Calculated properties

PdCo<sub>3</sub>, (0001)-oriented film, thickness ≈ 8 Å, W substituted for the outermost Pd
functional: mTASK
remark: doubtful
electron work function: 4.55 eV

Ba3In4Ge2 in C2/m, (010) surface, 4.8 Å film
functional: HISS
electron work function: 2.64 eV

VTc in Pm-3m, (110) surface, 6.3 Å film
functional: GGA-PBEsol
electron work function: 4.89 eV

Ca2PdH4 in I4/mmm, (100) surface, 8.8 Å film
functional: vdW-DF-cx
electron work function: 3.17 eV

orthorhombic GaLa<sub>2</sub>Te in Cmcm, (001) face, 13.1-Å-thick slab
functional: r²SCAN
electron work function: 2.71 eV

tetragonal AuNb<sub>8</sub> in I4/mmm, (110) face, 13.7-Å-thick slab
functional: r²SCAN
electron work function: 4.51 eV

rhombohedral InHf<sub>2</sub>C in R3m, (11-20) face, 9.8-Å-thick slab
functional: HSE06
electron work function: 3.36 eV

monoclinic RhSrBaO<sub>3</sub> in C2/m, (100) face, 6.5-Å-thick slab
functional: r²SCAN+D3(BJ)
electron work function: 2.21 eV